First-principles data

1. bare W(100) surface, one impact of a neutral 25 eV He atom, incident along the normal, on a line that passes 0.77 Å from W at the top and 1.23 Å from W 1.5 Å below the top, slab at 0 K: r²SCAN molecular dynamics (remark: not checked against measurements; one trajectory, not a mean) E_kin(reflected He) 21.60 eV, retained energy fraction of reflected He 86.4 %, final polar angle of the scattered He atom relative to the surface normal 37 degrees, angular deflection of the scattered helium from its initial direction 143 degrees